DFT results

r2SCAN run on Zr4CAs (space group Cmc2_1), (001) surface finished: surface energy = 1.53 J/m2